Computed values

When TiMnPb (space group P63/mmc, No. 194) is calculated with MACE-MPA-0 (machine-learned potential), the bulk elastic modulus is 86 GPa.

We ran DFT-PBEsol on Ge3P4 (space group P-43m, No. 215) and found that its bulk elastic modulus is 60 GPa.

We ran BEEF-vdW on ScRh2Cu (space group P4/mmm, No. 123) and found that its bulk elastic modulus is 149 GPa.

When TiV5C4N2 (space group C2, No. 5) is calculated with DFT-PBEsol (remark: doubtful: it relaxed to a cell whose proportions differ from the given one's by over 8%), the bulk elastic modulus is 316 GPa.

When NiPd3Si8 (space group Pm-3m, No. 221) is calculated with DFT (LDA), the bulk elastic modulus is 151 GPa.

We ran rVV10 on TiPtSSe3 (space group P3m1) and found that its bulk elastic modulus is 44 GPa.

We ran DFT-PBEsol on In7N2P4As (space group R3m) and found that its bulk elastic modulus is 73 GPa.

When TaNb2VN4 (space group P3m1, No. 156) is calculated with DFT-PBEsol, the bulk elastic modulus is 343 GPa.

When Ba2ScHfO6 (space group Fm-3m, No. 225) is calculated with DFT (r2SCAN), the bulk elastic modulus is 147 GPa.

When BaCd2O3 (space group P-3m1, No. 164) is calculated with DFT (LDA), the bulk elastic modulus is 131 GPa.

When CsYIn2BrCl5 (space group P1, No. 1) is calculated with DFT (r2SCAN), the bulk elastic modulus is 5 GPa.

When Ge3Si5C8 (space group P3m1, No. 156) is calculated with DFT-PBEsol, the bulk elastic modulus is 208 GPa.

When Fe2AsPTe2 (space group P-1) is calculated with DFT-PBEsol, the bulk elastic modulus is 136 GPa.

We ran PET-OMat-S (machine-learned potential) on Ga2Al5As5Sb2 (space group R3m) and found that its bulk elastic modulus is 60 GPa.

When TaNb3BC3 (space group Cm, No. 8) is calculated with PET-OMat-S (machine-learned potential), the bulk elastic modulus is 271 GPa.

We ran SevenNet-0 (machine-learned potential) on Ga3AlP2Sb2 (space group R3m, No. 160) and found that its bulk elastic modulus is 48 GPa.